r2SCAN on HSE06 geometries predicts that silicon-site molybdenum (Mo_Si) in 4H-carborundum (4H polytype, charge +1, spin 1/2, on the quasi-cubic site of Si, about Cs symmetry, nucleus: C with 3 Si at 1.89 to 1.91 Å and 1 Mo at 2.01 Å, 2.01 Å from the atom with the most spin) (remark: in a test radical the isotropic part was over 25% off the all-electron value) has an A_iso(¹³C) of -11.3 MHz and a dipolar ¹³C hyperfine coupling constant T (A∥ = a_iso + 2T) of 1.86 MHz.

DD-PBE0 on HSE06 geometries gives substitutional iridium (Ir_C) in cubic diamond (carbon) (charge 0, spin 1/2, about C3v symmetry, nucleus: C with 4 C at 1.49 to 1.56 Å, 2.69 Å from the atom with the most spin, mean of 3 alike) an A_iso(¹³C) of 14.2 MHz, a dipolar ¹³C hyperfine coupling constant T (A∥ = a_iso + 2T) of 1.68 MHz and a spin density integrated over the atom's Voronoi cell of 0.021 electrons.